First-principles data

When Eu$_2$Co$_3$RuSi$_4$ in No. 21 is calculated with PBEsol, the formation energy referenced to the I4/mmm phases of EuRu$_2$Si$_2$ and EuCo$_2$Si$_2$ is 0.536 meV per atom, the Hill-averaged Poisson ratio is 0.226, the v$_L$ (polycrystal) is 5.668 km s⁻¹, the transverse elastic wave velocity in the polycrystal is 3.372 km s⁻¹ and the Debye temperature (elastic) is 447.4 K.